- orthorhombic ZnSiN2 (Pna21), +5.4% shear strain between [001] and [100]: r²SCAN+D3(BJ)-ATM (remark: without LO-TO splitting) highest zone-center phonon frequency 955 cm-1
- RbRhTe2 (No. 166), same cell size and shape as KRhTe2: M06-HF computed smallest direct gap 5.608 eV
- Nb4S3Se5 (No. 156), -2.4% [1-100] uniaxial strain: optB86b-vdW density of states within about 0.4 eV of the Fermi level 0.729 states/eV per atom
- SrZnS2O8 (No. 164): DFT (r2SCAN) (remark: without LO-TO splitting) highest zone-center phonon frequency 1198 cm-1
- CsLiHgS2 (No. 119): rSCAN computed smallest direct gap 1.710 eV
- TaZn5 (No. 189): hybrid DFT (HSE06) volume 15 Å³/atom
- Ba2Ag2Bi2SeS5 (No. 6): DFT (r2SCAN) highest zone-centre vibration of the computed cell 252.7 cm⁻¹, energy of mixing from BaAgBiSe3 and BaAgBiS3 in the P21/m structure 3.074 meV/atom
- KLiTe (No. 187): BLYP hole mass (harmonic mean over directions) 0.813 m_e
- Mg2Zn3S2Te3 (No. 160): hybrid DFT (HSE06) formation energy -0.9 eV/atom
- In6Sb3Te2Se (No. 12): DFT (r2SCAN) lattice constant a 13.51 Å, lattice constant b 6.116 Å, lattice constant c 8.601 Å, density 6.818 g/cm³, mean distance to the nearest neighbour 2.977 Å, β of the conventional cell 107.9 °
- NaAlI4 (No. 82): vdW-DF-cx (remark: doubtful) mean electron effective mass 0.57 m_e
- FeCo4 (No. 166), same cell size and shape as IrCo4: hybrid DFT (HSE06) density of states within about 0.2 eV of the Fermi level 0.433 states/eV per atom, spin polarisation near the Fermi level -50.11 %, largest spin moment on one atom 3.371 μB
- Hf3SSe5 (No. 156): rVV10 mean electron effective mass 0.49 m_e
- LiCuSc2Te4 (No. 121): DFT (LDA) formation energy -0.8 eV/atom
- LaY3In4O12 (No. 6): DFT (PBEsol) volume 13 Å³/atom
- Sr4MgCdP2As2 (No. 6): DFT (r2SCAN) mean distance from the Mg site to its 3 nearest neighbours 2.649 Å